Calculated properties

According to ωB97M-V//ωB97X-D3(BJ), the gas-phase dissociative ionization e⁻ + GaBr3(OMe2) → GaBr2(OMe2) + Br⁺ + 2 e⁻ (remark: not checked against measurements) has a thermochemical threshold energy at 0 K of 15.40 eV.

According to PBE0-D3(BJ), the gas-phase reaction AsH2(NEtMe) → AsH + HNEtMe has a magnitude of the transition state's imaginary frequency of 1492 cm-1, a As-H distance in the transition state (breaking bond) of 1.638 Å, a As-N distance in the transition state (breaking bond) of 2.022 Å and a N-H distance in the transition state (forming bond) of 1.404 Å.

According to PBEsol, Cu_3/ML-MoS₂ (ML = monolayer) (unreacted with the surface) (remark: the same calculation in r2SCAN+rVV10 missed its lab check) has an energy of the heaped or upright form less the flat-lying form of -0.29 eV.

According to HSE06-D3(BJ)//r²SCAN+rVV10, the reaction N-H* + Hf(OiPr)4 → N-Hf(OiPr)3* + iPrOH (Hf(OiPr)4 = tetraisopropoxohafnium) at a full inhibitor layer of acetic acid (bound by AcOH + NH2* → C2H3O2* + NH3; 4.3 per nm²), less one molecule per cell, on amorphous Si₃N₄ film surface with NH₂ and NH site densities of 4.3 and 4.3 nm⁻², respectively (A = 1.16 nm² per cell) (remark: not checked against measurements; crowded by its periodic images; its edge-sharing tetrahedra may be unusually reactive; one patch of a glass that a learned potential made; the slab has a lower form) has an activation barrier (from the adsorbed state) of 1.22 eV.

According to PBE0-D3(BJ)/SMD//B3LYP-D4 with no outer waters and a literature proton hydration energy, the reaction [Ca(HO₂)(H₂O)₆]⁺(aq) ⇌ [Ca(HO₂)(OH)(H₂O)₅](aq) + H⁺(aq) (ligand, in any protonation state: peroxide) (remark: the same calculation in ωB97M-V/SMD missed its lab check; the method's mean absolute error on like measurements is 4.1 log units) has a pKa at 25 °C of 17.6.

At the transition-state theory on HSE06-D3(BJ)//r²SCAN+rVV10 level, the reaction Mg(C5H5)2(g) + NH2* → NH(MgC5H5)* + C5H6(g) (exchange with a surface group; the two bonds swap partners) at a surface Al atom on AlN(0001) surface with spectator H adatoms away from the reaction site (75% H coverage of the top-layer atoms, H bonded to a neighbouring Al, lateral cell area 1.00 nm²) (remark: not checked against measurements; the surface rearranged as it relaxed) shows a log10 of the rate constant of crossing the barrier in s⁻¹ (from an intermediate, 1100 °C) of 6.8, a log10 of the rate constant of crossing the barrier in s⁻¹ (from an intermediate, 1350 °C) of 7.8 and a log10 of the rate constant of crossing the barrier in s⁻¹ (from an intermediate, 1600 °C) of 8.6.

According to HSE06 on r²SCAN geometries, an In atom (neighbours O at 2.04, 2.11, 2.13 and 2.13 Å; H at 1.86 Å; nearest metal In at 3.27 Å; 1.86 Å from the defect) at interstitial H (charge 0; as H on metal; nearest metals In at 1.9 Å, Ga at 2.5 Å, In at 3.0 Å, Zn at 3.2 Å and In at 3.3 Å) in amorphous In-Ga-Zn-O (In:Ga:Zn = 2:1:1) (remark: a learned potential made the glass; the structure isn't a minimum in HSE06; this method's Ga and In couplings were 30 to 70% too small in two measured radicals; the isotropic part lacks core polarization; this form is never the stable one in HSE06) has an isotropic ¹¹⁵In hyperfine coupling of -710 MHz, a principal ¹¹⁵In hyperfine value (smallest in size) of -635 MHz, a principal ¹¹⁵In hyperfine value (middle in size) of -742 MHz and a principal ¹¹⁵In hyperfine value (largest in size) of -753 MHz.

According to scalar-relativistic LDA, a free pair of neutral argon and germanium atoms (lowest state found, E(AB) − E(A) − E(B)) (remark: not checked against measurements) has an interaction energy (0.5 Å apart) of 1114.2 eV, an interaction energy (0.6 Å apart) of 602.8 eV, an interaction energy (0.7 Å apart) of 352.1 eV, an interaction energy (0.8 Å apart) of 221.2 eV, an interaction energy (0.9 Å apart) of 145.6 eV and an interaction energy (1 Å apart) of 97.51 eV.

According to r2SCAN, a Zn atom (neighbours O at 1.97, 1.98, 1.99 and 2.01 Å; nearest metal Ga at 2.83 Å; 5.25 Å from the defect) at an O vacancy holding one H (charge 0; as H on metal; the missing O was bonded to 4 Zn; nearest metals Zn at 1.5 Å, Zn at 2.3 Å, Zn at 2.9 Å, Zn at 3.1 Å and Zn at 3.2 Å) in amorphous In-Ga-Zn oxide (In:Ga:Zn = 1:1:4) (remark: a learned potential made the glass; it may ionize in a larger cell; this form is never the stable one in HSE06) has a net s spin on the atom (in its PAW sphere) of 0.006 electrons, a net p spin on the atom (in its PAW sphere) of 0.004 electrons and a net d spin on the atom (in its PAW sphere) of 0.000 electrons.

At the ωB97M-V//PBE0-D3(BJ) level, the gas-phase reaction In(CH2tBu)Cl2 → InCl2 + CH2tBu (remark: not checked against measurements) shows a bond dissociation enthalpy at 298 K of 262.3 kJ/mol, a Gibbs energy of reaction at 298 K and 1 bar of 205 kJ/mol, a Gibbs energy of reaction at 500 K and 1 bar of 163 kJ/mol and a Gibbs energy of reaction at 700 K and 1 bar of 121 kJ/mol.

According to HISS, oxygen vacancy near the interface of silicon (001) with Si₄O₅N₂ (in a-Si₄O₅N₂ 0.3 Å from interface 1, at a site bound to 2 Si, Fermi energy at the Si valence-band edge, against the isolated O₂ molecule) (remark: one site in one model; not checked against measurements) has a formation energy (charge 0) of 5.08 eV.

According to r2SCAN, interstitial C next to interstitial C in diamond cubic Si (space group Fd-3m) (charge -1, C2h symmetry, atom: the defect's C with the shorter distance to its nearest Si, with 3 Si as neighbours) has an on-site force constant (stiffest axis, with all other atoms held) of 48.8 eV/Å², an on-site force constant (middle axis, with all other atoms held) of 19.8 eV/Å² and an on-site force constant (softest axis, with all other atoms held) of 2.37 eV/Å².

At the binary-encounter-Bethe (BEB) theory on Hartree-Fock orbitals with an ωB97M-V threshold level, gaseous TiCl2(NEt2) (name: dichloro(diethylamido)titanium) (remark: not checked against measurements; Hartree-Fock's electronic state may differ from DFT's) shows an electron-impact ionization rate coefficient (Maxwellian electrons, kT = 2 eV) of 4.5e-16 m³/s, an electron-impact ionization rate coefficient (Maxwellian electrons, kT = 3 eV) of 3.7e-15 m³/s, an electron-impact ionization rate coefficient (Maxwellian electrons, kT = 5 eV) of 2.5e-14 m³/s and an electron-impact ionization rate coefficient (Maxwellian electrons, kT = 10 eV) of 1.4e-13 m³/s.

According to r2SCAN, H at an interstitial site in amorphous In-Al-Zn oxide (In:Al:Zn = 3:1:2 at. ratio) (H bound to a pair of In atoms at distances of 1.79 and 2.37 Å, q = -1, no O closer to H than the one at 2.54 Å) (remark: a learned potential made the glass; this method's wavenumbers just missed their lab check) has a highest harmonic wavenumber of H of 1590 cm-1 and a Bader charge of H of -0.44 e.

According to LDA, anatase TiO2 ((100) film at -0.5% biaxial strain, space group Imma) (remark: not checked against measurements) has a strain energy relative to the stress-free cell of 1.6 meV per formula unit and a mean in-plane stress (positive if tensile) of -1.7 GPa.

At the r²SCAN+rVV10 level, antipolar orthorhombic (Pbca) HfO2 (clamped to the polar phase's (111) plane at -3% biaxial strain, in its own lowest orientation) (remark: not checked against measurements) shows a shortest edge of the pseudocubic cell of 4.942 Å, a middle edge of the pseudocubic cell of 4.994 Å and a longest edge of the pseudocubic cell of 5.161 Å.